First-principles data

## Mo<sub>2</sub>NbY (P2/m)
DFT (PBEsol) results
formation energy per atom: 0.33 eV atom⁻¹